DFT results

amorphous In-Ga-Zn oxide (In:Ga:Zn = 2:1:1), O atom (bonded to 1 In and 2 Ga at 1.84 to 2.19 Å), defect-free, quenched sample 6 by HSE06 on r2SCAN geometries (remark: such values missed their lab check; a learned potential made the glass) -> C_Q(¹⁷O) 5.33 MHz
amorphous multicomponent oxide with In, Ga and Zn cations in a mole ratio of 3:1:2, O atom (bonded to 2 In and 1 Zn at 1.93 to 2.09 Å), defect-free, quenched sample 2 by DFT-r2SCAN (remark: such values missed their lab check; a learned potential made the glass) -> C_Q(¹⁷O) 5.15 MHz, η (EFG) 0.23
a-InGaZnO4 cooled at a rate of 270 × 10¹² K/s, O atom (bonded to 2 Ga and 2 Zn; 3.70 Å from the defect) at an O vacancy holding one H (charge +1; as H on metal; the missing O was bonded to 2 In, 1 Ga and 1 Zn; nearest metals Ga at 1.8 Å, Zn at 2.2 Å, In at 2.6 Å, In at 2.8 Å and Ga at 3.3 Å) by LAK on r2SCAN geometries (remark: such values missed their lab check; a learned potential made the glass) -> C_Q(¹⁷O) 2.48 MHz
amorphous InZnO_x (In/Zn = 5/1), O atom (bonded to 3 In and 1 Zn; 2.90 Å from the defect) at an O vacancy (charge 0; the missing O was bonded to 1 In and 2 Zn; nearest metals In at 1.7 Å, Zn at 1.7 Å, Zn at 2.6 Å, In at 3.5 Å and In at 3.6 Å) by HSE06 on r2SCAN geometries (remark: such values missed their lab check; a learned potential made the glass) -> C_Q(¹⁷O) -2.11 MHz
amorphous multicomponent oxide with In, Ga and Zn cations in a mole ratio of 5:1:6, O atom (bonded to 3 In and 1 Ga at 1.90 to 2.41 Å), defect-free, quenched sample 3 by HSE06 on r2SCAN geometries (remark: such values missed their lab check; a learned potential made the glass) -> C_Q(¹⁷O) 2.85 MHz
amorphous In-Ga-Zn oxide (In:Ga:Zn = 1:3:6), O atom (bonded to 2 In and 2 Zn; 2.65 Å from the defect) at interstitial H (charge -1; as H on metal; nearest metals Zn at 1.6 Å, Zn at 1.6 Å, In at 2.7 Å, Zn at 3.1 Å and Zn at 3.2 Å) by HSE06 on r2SCAN geometries (remark: such values missed their lab check; a learned potential made the glass; usually not the lowest form at this charge; includes a lasting rearrangement of the glass) -> C_Q(¹⁷O) -2.88 MHz
amorphous multicomponent oxide with In, Ga and Zn cations in a mole ratio of 3:1:1, O atom (bonded to 2 In and 1 Ga; 3.03 Å from the defect) at an O vacancy (charge 0; the missing O was bonded to 2 In and 2 Zn; nearest metals In at 1.8 Å, Zn at 2.0 Å, Zn at 2.1 Å, In at 2.4 Å and Zn at 3.2 Å) by LAK on r2SCAN geometries (remark: such values missed their lab check; a learned potential made the glass; the sign means little, as η is near 1) -> C_Q(¹⁷O) 1.77 MHz
amorphous multicomponent oxide with In, Ga and Zn cations in a mole ratio of 4:2:3, O atom (bonded to 1 Ga and 3 Zn at 1.89 to 2.09 Å), defect-free, quenched sample 3 by HSE06 on r2SCAN geometries (remark: such values missed their lab check; a learned potential made the glass) -> C_Q(¹⁷O) -3.40 MHz